| crystal | system | method | remark | result |
|---|---|---|---|---|
| the reaction N2H4* + F* → NH2NH* + HF* on Mo(110) precovered with 7.1 F per nm² | 1.12 nm² cell | harmonic transition-state theory on rev-vdW-DF2 | this method missed its lab check on clean surfaces' barriers; the layer rearranges into a higher form than its reference, and a lower one may exist | log10(k_f/s⁻¹) at 200 °C, per site at unit coverages 5.5; log10(k_f/s⁻¹) at 300 °C, per site at unit coverages 6.8; log10(k_f/s⁻¹) at 400 °C, per site at unit coverages 7.7 |
| cyclo[C(CH)CCCCHCH]_ad + O_ad → cyclo[C(C)CCCCHCH]_ad + OH_ad on the (10-15) surface of Ru | - | harmonic transition-state theory on r2SCAN+rVV10//rev-vdW-DF2 | the same calculation in rev-vdW-DF2 missed its lab check on barriers | log10(k_f/s⁻¹) at 200 °C, per site at unit coverages -3.5; log10(k_f/s⁻¹) at 300 °C, per site at unit coverages -0.6; log10(k_f/s⁻¹) at 400 °C, per site at unit coverages 1.4; log10 of the reverse rate constant in s⁻¹ at 300 °C, per site at unit coverages 1.4 |
| surface step CH3C(O)CC(CH2)O* + O* → CH3C(O)CC(CH)O* + OH* on the (211) face of iridium | - | harmonic transition-state theory on r2SCAN+rVV10//rev-vdW-DF2 | the same calculation in rev-vdW-DF2 missed its lab check on barriers | log10(k_f/s⁻¹) at 200 °C, per site at unit coverages -3.4; log10(k_f/s⁻¹) at 300 °C, per site at unit coverages -0.6; log10(k_f/s⁻¹) at 400 °C, per site at unit coverages 1.4; log10 of the reverse rate constant in s⁻¹ at 300 °C, per site at unit coverages -1.9 |